DFT results

| Formula | Symmetry | Case | Theory | Remark | Result | experiment |
|---|---|---|---|---|---|---|
| BeO | I4/m | +1.5% biaxial strain in the (001) plane | r2SCAN | without LO-TO splitting | top optical phonon 1028 cm⁻¹ | unstrained BeO (bromellite, P63mc): highest zone-centre phonon 1097 cm⁻¹ (Raman) |
| NiSi2Sr | No. 160 | - | PBEsol | - | volume 19 Å³ per atom | - |
| Ag3As11 | Cm | +2% biaxial strain in the (001) plane | HSE06 | doubtful: a label or description may not fit the structure that was computed | strain normal to the (001) plane -1.290 % | - |
| anti-ThCr2Si2-type BiGd2O2 | - | uniaxial strain ε = -0.5% along [001] | MACE-MPA-0 (machine-learned potential) | - | energy relative to the unstrained cell 0.118 meV/atom; uniaxial stress, positive in tension -0.355 GPa | - |
| Mo2Nb | No. 63 | at 6 GPa | PBEsol | - | volume 16 Å³ per atom | - |
| Ag4Bi3InSb4 | No. 6 | - | optB88-vdW | - | density of states within about 0.4 eV of the Fermi level 0.433 states/eV per atom | - |
| ClLaSe | No. 59 | - | SevenNet-0+D3(BJ) (machine-learned potential) | doubtful: it relaxed to a cell whose proportions differ from the given one's by over 8% | volume 29 Å³ per atom | - |
| CaMgGe | F-43m | - | HSEsol | - | calculated smallest direct gap 1.688 eV | - |
| C3Ge7Si4 | No. 160 | - | PET-MAD-S 1.6 (machine-learned potential) | - | shear modulus (Hill average) 62.03 GPa; Young's modulus (Hill average) 154.3 GPa; elastic constant C11 176.4 GPa; elastic constant C12 47.06 GPa; elastic constant C13 57.19 GPa; elastic constant C33 239.7 GPa | - |
| AsKNa2 | No. 160 | using the KNa2P cell parameters | PBEsol | - | density of states within about 0.2 eV of the Fermi level 0.150 states/eV per atom; mean Fermi velocity 1.437 10⁵ m/s | - |
| Ir4P4STe3 | No. 146 | biaxially strained by -1.5% in the (0001) plane | r2SCAN | - | lowest optical phonon at the zone centre (negative if imaginary) 113.2 cm⁻¹ | - |
| LaNaTe2 | No. 166 | - | r2SCAN | - | static permittivity 14 | - |
| AlMgO4Sc | No. 74 | - | OFR2 | - | energy of formation -3.2 eV per atom | - |
| MgRh4Sc | No. 216 | - | PBEsol | - | density of states within about 0.2 eV of the Fermi level 0.771 states/eV per atom; shear modulus (Hill average) 82.07 GPa; Young's modulus (Hill average) 214.2 GPa; elastic constant C11 260.3 GPa; elastic constant C12 144.3 GPa; elastic constant C44 103.6 GPa | - |
| Zr4TeS3 | Pmm2 | - | MACE-MPA-0 (machine-learned potential) | - | shear modulus (Hill average) 71.94 GPa; Young's modulus (Hill average) 184.2 GPa; highest zone-centre vibration of the computed cell 341.8 cm⁻¹; Poisson's ratio (Hill average) 0.280; longitudinal speed of sound in a polycrystal 6.137 km/s; transverse speed of sound in a polycrystal 3.390 km/s | - |
| Co3NiRu2Ta2 | No. 12 | - | HISS+SOC | - | calculated band gap 0.0 eV | - |
| HfS6Sn2 | No. 148 | - | r2SCAN | - | hole mass (harmonic mean over directions) 0.717 m_e | - |
| GaBiSe | P21/m | - | rVV10 | without LO-TO splitting | top optical phonon 232 cm⁻¹ | - |
| 3R-CuO2Y | - | - | HSE06 | - | volume 15 Å³ per atom | - |
| TiPt2 | Cmcm | - | PBEsol | - | transverse speed of sound in a polycrystal 1.803 km/s; elastic Debye temperature 245.5 K | - |
| Al2O6W | No. 162 | biaxially strained by -3.6% in the (0001) plane | HSE06+BSE | - | binding energy of the lowest direct exciton 1.119 eV; energy of the lowest bright exciton 3.496 eV; refractive index at 589 nm with excitons 2.309 | - |
| C2SiTi | No. 156 | at 3 GPa | WC | - | volume 11 Å³ per atom | - |
| CGe3SnV3 | No. 156 | using the SnSi3CGe3 cell parameters | HSE06 | - | calculated band gap 0.0 eV | - |
| CuInY2 | No. 123 | - | PET-OMAD-S (machine-learned potential) | - | elastic constant C44 42.10 GPa; Poisson's ratio (Hill average) 0.303; longitudinal speed of sound in a polycrystal 3.991 km/s; transverse speed of sound in a polycrystal 2.123 km/s; elastic Debye temperature 248.9 K | - |
| PdPt2Zn3Zr3 | No. 189 | - | PET-OMAD-S (machine-learned potential) | - | energy of formation -0.8 eV per atom | - |
| Al4In2P3Sb3 | No. 156 | biaxially strained by -2% in the (11-20) plane | HSE06 | - | volume 26 Å³ per atom | - |
| NiAuIn | Imma | +3% uniaxial strain along [010] | BLYP | - | volume 21 Å³ per atom | - |
| CuPt2W | No. 47 | using the WRh2Cu cell parameters | r2SCAN | - | calculated band gap 0.0 eV | - |
| BiFO2Pb | No. 11 | uniaxial strain ε = -0.75% along [001] | SevenNet-l3i5 (machine-learned potential) | - | volume 19 Å³ per atom | - |
| Sc2TiPd3 | Cmmm | - | HSE03 | - | density of states within about 0.2 eV of the Fermi level 0.600 states/eV per atom | - |
| Au2CaMg | No. 123 | - | PET-MAD-S 1.6 (machine-learned potential) | without LO-TO splitting | top optical phonon 242 cm⁻¹ | - |
| Gd4O4SSe | No. 12 | - | r2SCAN | - | mean electron mass 0.99 electron masses | - |